Calculations on IrSiSe (space group P21/c, monoclinic) with GAM yield an electron effective mass of 0.37 m_e.
With WC, we obtain for Mg2SeTe (space group P4/mmm, tetragonal) an electron effective mass of 0.24 m_e.
Calculations on YHTeSe (space group Pm, monoclinic) with vdW-DF2 yield an electron effective mass of 1.18 m_e.
Calculations on Sr2ZnCdO2Se2 (space group Cm, monoclinic) with r2SCAN+D3(BJ) yield an electron effective mass of 0.24 m_e.
With optB88-vdW, we obtain for CsInS2 (space group I4/mcm, tetragonal) an electron effective mass of 0.31 m_e.
With rVV10, we obtain for H2InI2Br3 (space group P1, triclinic) an electron effective mass of 0.53 m_e.
With r2SCAN+rVV10, we obtain for MnC2N2SeS (space group Cm, monoclinic) (remark: not the ground state; doubtful) an electron effective mass of 1.16 m_e.
With DFT (r2SCAN), we obtain for SrCaTi2N4 (space group P4mm, tetragonal) (remark: doubtful) an electron effective mass of 0.31 m_e.